{"formula": "O–Mo pair (neutral atoms, isolated)", "case": "lowest electronic state found, head-on collision, by centre-of-mass energy", "xc": "scalar-relativistic Hartree-Fock", "remark": "not checked against measurements", "turning-point distance for a collision energy of 1000 eV [angstrom]": 0.438, "turning-point distance for a collision energy of 3000 eV [angstrom]": 0.2856}
{"formula": "SiC", "sg": "F-43m", "case": "As on C's site at the antiphase boundary on (110), after sliding sideways from the ideal structure, charge +1", "xc": "DFT-r2SCAN", "nearest-neighbour distance of As at the site closest to the fault plane [angstrom]": 1.898, "As nearest-neighbour distance far from the fault plane [angstrom]": 2.192}
{"formula": "low-density a-InGaZnO4 model with ρ = 5.24 g·cm⁻³", "case": "Ga atom (bonded to 4 O; 2.05 Å from the defect) at an O vacancy (charge +2; the missing O was bonded to 1 Ga and 3 Zn; nearest metals Zn at 1.8 Å, Ga at 2.0 Å, Zn at 2.8 Å, Zn at 2.8 Å and In at 3.5 Å)", "xc": "DFT-r2SCAN", "remark": "such values missed their lab check; a learned potential made the glass; includes a lasting rearrangement of the glass", "quadrupole interaction constant C_Q of the ⁷¹Ga nucleus [MHz]": 15.0, "EFG asymmetry parameter η": 0.88}
{"formula": "beta-N4Si3", "case": "Mg–vacancy complex (Mg_Si–V_N), on the N site with 3 Si neighbours at a mean 1.74 Å, net spin 1 μB at charge -2 and 0 μB at charge -3", "xc": "DFT-r2SCAN", "remark": "the pair isn't bound at some charges; such barriers missed their lab check, and real ones can be far lower", "ΔEb for electron capture, q = -2 (classical, from potential energy curves along the configuration coordinate) [eV]": 0.00, "electron capture barrier from Marcus theory (initial charge state -2) [eV]": 0.00}